gaseous IrCl4, name: iridium tetrachloride by binary-encounter-Bethe (BEB) theory on Hartree-Fock orbitals with an ωB97M-V threshold (remark: not checked against measurements; Hartree-Fock's electronic state may differ from DFT's) -> total electron-impact ionization cross section at 100 eV 15.3 Å², total electron-impact ionization cross section at 200 eV 12.2 Å², total electron-impact ionization cross section at 500 eV 7.16 Å², total electron-impact ionization cross section at 1000 eV 4.34 Å²
gaseous GeHMe2Cl, name: chlorodimethylgermane by binary-encounter-Bethe (BEB) theory on Hartree-Fock orbitals with an ωB97M-V threshold (remark: not checked against measurements) -> total electron-impact ionization cross section at 100 eV 12.0 Å², total electron-impact ionization cross section at 200 eV 9.25 Å², total electron-impact ionization cross section at 500 eV 5.28 Å², total electron-impact ionization cross section at 1000 eV 3.17 Å²